First-principles data

Formula; Space group; Case; Functional; Remark; Result
monoclinic HfO2; -; F_i–Sr_Hf complex; r²SCAN; "Sr_Hf–F_i(-1) can rearrange into a lower defect; the host may rearrange around Sr_Hf–F_i(-1); Sr_Hf–F_i can rearrange into a lower defect"; (−1/−3) transition level above the valence band 1.40 eV
sodium aluminum titanium oxide (NaAl5Ti2O12); Pbam, no. 55; (010) facet, a half-occupied layer of NaAl termination above O, from the bulk band edges; r²SCAN; -; VBM depth below vacuum 6.1 eV
Ge-I; -; Si_Ge–Bi_Ge complex; HSE; -; total magnetic moment in charge state +1 0 μ_B
K3SeO4F; I4/mcm, no. 140; F_O, at the allowed chemical potentials that minimize its formation energy; r²SCAN with HSE06 band edges; -; formation energy with the Fermi level at midgap 1.44 eV